{"formula": "β-tin", "sg": "I41/amd", "case": "-0.5% axial strain in the [001] direction", "xc": "GFN1-xTB (tight binding)", "energy relative to the unstrained structure [meV atom⁻¹]": 0.692, "longitudinal stress in uniaxial tension (+) or compression (−) [GPa]": -1.564}
{"formula": "Li2LaAlO4", "sg": "I-42m", "case": "+0.8% biaxial strain in the (110) plane", "xc": "DFT (r2SCAN)", "energy relative to the unstrained structure [meV atom⁻¹]": 0.799, "direction-averaged in-plane stress σ_ip (positive for tension) [GPa]": 1.404}
{"formula": "YBi3O4Se2", "sg": "Amm2", "case": "+1% biaxial strain in the (001) plane, other dimensions held", "xc": "r2SCAN+rVV10", "energy relative to the unstrained structure [meV atom⁻¹]": 2.764, "direction-averaged in-plane stress σ_ip (positive for tension) [GPa]": 2.421}
{"formula": "MgCdSTe", "sg": "Pmm2", "case": "-1.5% biaxial strain in the (001) plane", "xc": "DFT-PBEsol", "energy relative to the unstrained structure [meV atom⁻¹]": 1.773, "direction-averaged in-plane stress σ_ip (positive for tension) [GPa]": -0.661}